First-principles data

| formula | symmetry | case | method | result |
|---|---|---|---|---|
| SnSSe | P2_1/m | 2D sheet, 1 layer | LDA | hole mass (harmonic mean over directions) 0.473 m_e |
| ordered Sn0.5Ge0.5Se0.5S0.5 | Amm2 | - | GGA-PBEsol | density 5.457 g/cm³; mean distance to the nearest neighbour 2.670 Å; lattice constant a 5.701 Å; lattice constant b 5.682 Å; lattice constant c 17.04 Å; mean distance from S to its 6 nearest neighbours 2.817 Å |